Calculated properties

Ba2ZrTiO6 (space group Amm2), +1% biaxial strain in the (001) plane / GGA-PBE / electron band mass: 0.76 m₀
Mg2SSe (space group R3m) / PET-OMAD-S (machine-learned potential) / stiffness matrix element C44: 12.46 GPa / Poisson's ratio (Hill): 0.366 / longitudinal wave velocity of the polycrystalline aggregate: 5.037 km s⁻¹ / transverse acoustic velocity vT in polycrystalline form: 2.313 km s⁻¹ / Debye temperature ΘD from the average sound velocity: 267.9 K
orthorhombic WMo3S8 (space group Imm2) / optB86b-vdW (remark: doubtful) / electron band mass: 0.57 m₀
rhombohedral RuCoNi2Si8 (space group R-3m), +3.6% biaxial strain parallel to (11-20) / MACE-MPA-0 (machine-learned potential) / strain energy per atom: 19.57 meV per atom / mean biaxial stress (tension positive): 6.064 GPa
rhombohedral Pb3Zn2S4Se (space group R3m) / MACE-MPA-0 (machine-learned potential) / formation energy from the elements: -0.6 eV atom⁻¹
W2MoVS8 (space group Pmm2), +1.5% biaxial strain in the (010) plane / r²SCAN / DOS within ~0.4 eV of EF: 0.220 states/eV per atom
tetragonal MgGa2GeN4 (space group I-4) / GGA-PBEsol / average volume per atom: 12 A^3/atom
orthorhombic CaTiO3 (space group Pnma), +1% uniaxial strain along [001], other dimensions held / WC / strain energy per atom: 1.071 meV per atom / uniaxial normal stress (compression negative): 3.073 GPa